Simulation summary

* V3NbTa4C8 [Pmm2, No. 25], neutral carbon-site vacancy (v_C) (site 3 of 6), 32-atom cell, from the pure elements: PET-MAD-S 1.6 (machine-learned potential) formation energy 0.53 eV
* langasite Ba3Fe3Si2TaO14, neutral interstitial iron (Fe_i), 46-atom cell, from the pure elements: r2SCAN (remark: not the ground state; doubtful) formation energy 1.32 eV
* NiSr2Ge2 [C2/m, No. 12], neutral nickel-site vacancy (V_Ni), 30-atom cell, from the pure elements: r2SCAN+rVV10 formation energy 1.03 eV
* GaIn3P2As2 [P-4m2, No. 115], neutral arsenic-site vacancy (V_As) (site 3 of 3), 32-atom cell, from the pure elements: r2SCAN formation energy 2.67 eV
* Sn3Ge3Si8 [P1, No. 1], neutral germanium-on-silicon antisite defect (Ge_Si) (site 2 of 8), 42-atom cell, from the pure elements: vdW-DF-cx (remark: doubtful: it includes the strain energy of another functional's geometry) formation energy 0.00 eV
* Y6Se2S3 [P-1, No. 2], neutral selenium-on-yttrium antisite defect (Se_Y) (next to 3 S and 3 Se), 33-atom cell, from the pure elements: r2SCAN-L (remark: doubtful: it includes the strain energy of another functional's geometry) formation energy 2.22 eV
* Al4GaP2As3 [I-4m2, No. 119], neutral gallium-on-aluminum antisite defect (Ga_Al) (next to 2 As and 2 P), 50-atom cell, from the pure elements: r2SCAN formation energy 0.41 eV
* GaPt6Ti [P4/mmm, No. 123], neutral interstitial helium (He_i), 32-atom cell, from the pure elements: r2SCAN formation energy 4.00 eV
* MgMnBi2S4Cl2 [C2/m], neutral S vacancy (4-fold site), 30-atom cell, from the pure elements: PET-OMat-S (machine-learned potential) (remark: not the ground state) formation energy 1.85 eV
* GaSr3O [Pm-3m, No. 221], neutral strontium-on-gallium antisite defect (Sr_Ga), 40-atom cell, from the pure elements: MACE-MPA-0 (machine-learned potential) formation energy 2.52 eV
* Al6Ni [R-3, No. 148], neutral nickel-on-aluminum antisite defect (Ni_Al), 63-atom cell, Ni-rich: OFR2 (remark: doubtful: it includes the strain energy of another functional's geometry) formation energy -1.06 eV
* Sr8BiSb5 [I-4], neutral Sb vacancy (site 2 of 2), 28-atom cell, from the pure elements: PBEsol formation energy 0.75 eV
* Hf7TaC6N2 [Cm], neutral Hf vacancy (site 6 of 7), 48-atom cell, from the pure elements: r2SCAN formation energy 7.79 eV
* Sn3In3Au4Sb2 [Cm, No. 8], neutral antimony-on-gold antisite defect (Sb_Au) (next to 5 In and 3 Sb), 36-atom cell, from the pure elements: HSE06 (remark: doubtful: it includes the strain energy of another functional's geometry) formation energy 1.36 eV
* Al4Pt2TaTi [Pmm2, No. 25], neutral tantalum-on-aluminum antisite defect (Ta_Al) (site 2 of 4), 32-atom cell, from the pure elements: PET-OMAD-S (machine-learned potential) formation energy 0.22 eV
* HfTi9Ge6 [P312], neutral Ti vacancy (site 4 of 4), 32-atom cell, from the pure elements: SevenNet-l3i5 (machine-learned potential) formation energy 2.20 eV